Simulation summary

When amorphous Hf92Al8 oxynitride with 27% N is calculated with r2SCAN+rVV10 (remark: a learned potential made the glass), the density is 9.500 g/cm³, the Young's modulus of elasticity is 149 GPa, the average cation CN is 6.01, the bond length (mean) is 2.107 Å and the formation energy relative to the pure elements is -3.10 eV per atom.

When amorphous Ti13.2Zr11.6Ta7.4O67.9 is calculated with r2SCAN+rVV10 (remark: a learned potential made the glass), the density is 5.567 g/cm³, the Young's modulus of elasticity is 121 GPa, the average cation CN is 5.96, the bond length (mean) is 2.021 Å and the formation energy relative to the pure elements is -3.35 eV per atom.

When amorphous Al22Si13.5Na3.1O61.5 is calculated with r2SCAN+rVV10 (remark: a learned potential made the glass), the density is 2.715 g/cm³, the Young's modulus of elasticity is 100 GPa, the average cation CN is 4.38, the bond length (mean) is 1.824 Å and the formation energy relative to the pure elements is -3.06 eV per atom.

When amorphous Fe62B26Nb12 is calculated with r2SCAN meta-GGA (remark: a learned potential made the glass), the density is 7.421 g/cm³, the mean coordination number is 11.9, the bond length (mean) is 2.493 Å and the formation energy relative to the pure elements is -0.0296 eV per atom.

We ran r2SCAN+rVV10 on amorphous Si26.7B14.4O27.1N31.8 (remark: a learned potential made the glass) and found that its density is 2.516 g/cm³, its Young's modulus of elasticity is 135 GPa, its average cation CN is 3.62, its bond length (mean) is 1.623 Å and its formation energy relative to the pure elements is -1.74 eV per atom.

When amorphous B24.4Si10.4Li5.2O60 is calculated with r2SCAN+rVV10 (remark: a learned potential made the glass), the density is 2.014 g/cm³, the Young's modulus of elasticity is 36.3 GPa, the average cation CN is 3.43, the bond length (mean) is 1.540 Å and the formation energy relative to the pure elements is -2.64 eV per atom.

We ran r2SCAN+rVV10 on amorphous Ta52Ge26Ti22 oxide (remark: a learned potential made the glass) and found that its density is 6.022 g/cm³, its Young's modulus of elasticity is 87.2 GPa, its average cation CN is 5.20, its bond length (mean) is 1.902 Å and its formation energy relative to the pure elements is -2.76 eV per atom.

We ran a learned potential on amorphous Mg22Si22O35.8N20.1 and found that its density is 2.807 g/cm³, its atomic density (N) is 84.16 atoms/nm³ and its average cation coordination is 4.393.

When amorphous B26Si11.7O62.3 is calculated with r2SCAN+rVV10 (remark: a learned potential made the glass), the density is 1.945 g/cm³, the Young's modulus of elasticity is 25.6 GPa, the average cation CN is 3.30, the bond length (mean) is 1.460 Å and the formation energy relative to the pure elements is -2.67 eV per atom.

When amorphous Sb45Ge12Si7Se36 is calculated with r2SCAN+rVV10 (remark: a learned potential made the glass), the density is 5.163 g/cm³, the Young's modulus of elasticity is 25.0 GPa, the mean coordination number is 2.92, the bond length (mean) is 2.643 Å and the formation energy relative to the pure elements is -0.0821 eV per atom.

We ran r2SCAN+rVV10 on amorphous gallium-germanium-tellurium-selenium (30 at.% Ga, 27 at.% Ge, 35 at.% Te and 8 at.% Se) (remark: a learned potential made the glass) and found that its density is 5.290 g/cm³, its Young's modulus of elasticity is 42.0 GPa, its mean coordination number is 3.46, its bond length (mean) is 2.599 Å and its formation energy relative to the pure elements is -0.155 eV per atom.

When amorphous Si25.9Mg11.1O63 is calculated with a learned potential, the density is 2.395 g/cm³, the atomic density (N) is 71.92 atoms/nm³ and the average cation coordination is 4.185.

We ran r2SCAN+rVV10 on amorphous (Zr0.35Te0.65)O2 (remark: a learned potential made the glass) and found that its density is 5.346 g/cm³, its Young's modulus of elasticity is 60.1 GPa, its average cation CN is 4.69, its bond length (mean) is 2.029 Å and its formation energy relative to the pure elements is -1.99 eV per atom.

We ran r2SCAN+rVV10 on amorphous germanium-arsenic-selenium (30 at.% Ge, 35 at.% As and 35 at.% Se) (remark: a learned potential made the glass) and found that its density is 4.707 g/cm³, its Young's modulus of elasticity is 30.0 GPa, its mean coordination number is 2.95, its bond length (mean) is 2.454 Å and its formation energy relative to the pure elements is -0.0371 eV per atom.

We ran r2SCAN+rVV10 on amorphous (Al0.88La0.12)2O3 (remark: a learned potential made the glass) and found that its density is 3.650 g/cm³, its Young's modulus of elasticity is 133 GPa, its average cation CN is 4.83, its bond length (mean) is 1.930 Å and its formation energy relative to the pure elements is -3.30 eV per atom.

We ran r2SCAN+rVV10 on amorphous Si17.9Ge10.4Mg7.5O64.2 (remark: a learned potential made the glass) and found that its density is 2.943 g/cm³, its Young's modulus of elasticity is 67.5 GPa, its average cation CN is 4.16, its bond length (mean) is 1.755 Å and its formation energy relative to the pure elements is -2.56 eV per atom.